First-principles data

Mg5CuIn in No. 123 by PBEsol => lowest zone-centre optic mode frequency (negative when imaginary) 100.1 cm⁻¹
C14H12Ag2F6N4O4 in No. 2 by optPBE-vdW => directionally averaged hole effective mass (harmonic mean) 2.978 m_e
B4BiAsSb2 in Amm2 by PBEsol => cell volume per atom 17 Å³/atom
YbOCl in R-3m, -3% uniaxial strain along [11-20] by MS1 (remark: 4f levels left out) => directionally averaged hole effective mass (harmonic mean) 2.000 m_e